r2SCAN+rVV10 run on La4GeAsI2 (P2/m) finished: Im ε_inter at ħω = 0.5 eV = 29, Im ε_inter at ħω = 0.75 eV = 9.3, Im ε_inter at ħω = 1 eV = 15, Im ε_inter at ħω = 1.25 eV = 8.1, Im ε_inter at ħω = 1.5 eV = 4.2, Im ε_inter at ħω = 2 eV = 4.3
r²SCAN run on RbLiMnTe2 (I-4m2) finished: average manganese spin moment with its induced spin polarisation included = 4.85 μ_B
r²SCAN run on CaGd2O4 (Cmcm) finished: volume per atom = 15 A^3/atom
r2SCAN+rVV10 run on LiAlTeSe (Cc) finished: effective mass of electrons = 0.40 m0
r²SCAN run on K2IF7 (C2/c) finished: splitting of the top two valence bands = 0.00 eV
r2SCAN+rVV10 shifted to the HSE06 gap run on Na3Sr3SbP2 (P-62m) finished: RI (long-wavelength limit) = 2.71, optical dielectric constant = 7.34, index of refraction n for 589 nm light = 3.29, Δn (long-wavelength limit) = 0.041, birefringence Δn at 589 nm = 0.184, direct optical absorption onset E_onset at 1 μm⁻¹ = 2.02 eV
r2SCAN+rVV10 run on C9H14Cl2OTi (P2_1) finished: magnitude of CQ(O) = 11.0 MHz, position of the highest-frequency peak in the oxygen NQR spectrum = 3.01 MHz
r²SCAN run on Ba2RuCuGa6 (R-3m) finished: enthalpy of formation = -0.4 eV per atom
r²SCAN run on Eu2Mg17 (P6_3/mmc) finished: europium 5d occupation number per atom = 2.4, europium 5d band centre (filled states only, Fermi level at zero) = -1.32 eV, europium 4f occupation number per atom = 6.9, europium 4f band centre (filled states only, Fermi level at zero) = -0.34 eV
r2SCAN + spin-orbit coupling run on C16H16N2S2 (P-1) finished: valence-band spin splitting = 0.00 meV, valence-band linear Rashba/Dresselhaus spin-splitting coefficient = 0.00 eV Å, SOC-induced conduction-band spin splitting = 0.00 meV, CB spin-splitting coefficient α = 0.00 eV Å
r²SCAN run on LaP3O9·3H2O (P-6) finished: ⟨q_Bader⟩(La) = 2.42 e, ⟨q_Bader⟩(H) = 0.62 e, ⟨q_Bader⟩(P) = 3.88 e, ⟨q_Bader⟩(O) = -1.48 e
r²SCAN run on Ce2Rh2Tl (P4/mbm) finished: Fermi-level density of states g(EF) in the presence of SOC = 1.38 per eV per atom
r2SCAN+rVV10 shifted to the HSE06 gap run on Hg(HF)2(AsF6)2 (P-1) finished: direct optical absorption onset E_onset at 1 μm⁻¹ = 6.49 eV, theoretical energy difference ΔE (absorption onset minus band gap) = 0.47 eV, direct optical absorption onset E_onset at 10 μm⁻¹ = 6.90 eV, linear absorption coefficient (direct transitions, 589 nm) = 0.00 per μm, limiting efficiency of a 0.5-micrometre-thick solar cell based on the direct absorption spectrum = 0.0 %
r2SCAN+rVV10 run on ordered W0.5Mo0.5Se1.5S0.5 (P-6m2) finished: ⟨q_Bader⟩(W) = 1.32 e, ⟨q_Bader⟩(Mo) = 1.05 e, ⟨q_Bader⟩(Se) = -0.54 e, ⟨q_Bader⟩(S) = -0.75 e
r²SCAN run on Y2Pt6B (P-3m1) finished: bare plasma frequency ωpl = 3.47 eV, root mean square (RMS) electron velocity on the Fermi surface = 6.82 ×10⁵ m/s, ρλ = 29.4 ×10⁻¹⁶ Ω m², smallest intraband plasma frequency = 2.53 eV, largest principal plasma frequency = 4.83 eV, figure of merit ρλ along the optimal transport axis = 15.6 ×10⁻¹⁶ Ω m²
r²SCAN run on Sc4Fe2In5 (P2/m) finished: enthalpy of formation = -0.3 eV per atom